formula & space group & method & result \\
\hline
La4RhSn & No. 15 & DFT-r2SCAN & field gradient Vzz (Rh) 13.5 ×10²¹ V/m²; field gradient's asymmetry (Rh) 0.72; field gradient Vzz (Sn) 4.34 ×10²¹ V/m²; field gradient's asymmetry (Sn) 0.40 \\
FrTlCl3 & No. 225 & r2SCAN+rVV10 & nearest neighbours (Tl–Cl) 2.60 Å; nearest neighbours (Fr–Cl) 3.92 Å \\
ZnMn(SeO4)2 & No. 119 & DFT-HSE06 & calculated band gap 3.5 eV \\
HfIrGe & No. 189 & DFT-r2SCAN & plasma frequency 2.63 eV; rms Fermi velocity 2.89 ×10⁵ m/s; resistivity times mean free path 22.9 ×10⁻¹⁶ Ω m²; lowest plasma frequency 2.09 eV; highest plasma frequency 3.46 eV; resistivity times mean free path along best axis 15.0 ×10⁻¹⁶ Ω m² \\
Li2Pb3US6 & C2/m & DFT-r2SCAN & mean electron effective mass 9.90 m_e \\
La4SbNSe2 & No. 63 & r2SCAN+rVV10 & resistivity times mean free path along worst axis 68.1 ×10⁻¹⁶ Ω m² \\
Ti4PN2S & P-6m2 & DFT-r2SCAN & states at the Fermi level 0.40 per eV per atom \\
YMg2Pd5 & No. 139 & DFT-r2SCAN & electrons per atom (filled shells, Y 4d) 2.0; band centre from the Fermi level (filled shells, Y 4d) -2.90 eV; electrons per atom (filled shells, Pd 4d) 9.5; band centre from the Fermi level (filled shells, Pd 4d) -2.95 eV \\
Cs2WBrF6 & No. 12 & r2SCAN+U & volume 23 Å³/atom \\
KU2O6 & No. 216 & DFT-HSE06 & calculated band gap 3.0 eV \\
CaZn2Al2 & No. 129 & DFT-r2SCAN & permittivity at 633 nm (ε1) 4.7; permittivity at 633 nm (ε2) 22 \\
Li2Fe(AsO4)(CO3) & No. 11 & DFT-HSE06 & calculated band gap 3.6 eV \\
C20H18I4N4O2 & No. 2 & r2SCAN+rVV10 & field gradient Vzz (O) -14.2 ×10²¹ V/m²; field gradient's asymmetry (O) 0.42; quadrupole coupling size (O) 8.77 MHz; highest NQR line (O) 2.55 MHz \\
Tl2POF5 & No. 107 & r2SCAN+rVV10 & mean electron effective mass 0.59 m_e \\
Sr3Fe2O4Cl2 & No. 139 & DFT-r2SCAN & mean spins with what they induce (Fe) 3.93 μB \\
Fe5O8 & No. 12 & r2SCAN+U & electrons per atom (filled shells, Fe 3d) 5.7; band centre from the valence band top (filled shells, Fe 3d) -5.97 eV; electrons per atom (filled shells, O 2p) 5.1; band centre from the valence band top (filled shells, O 2p) -3.34 eV \\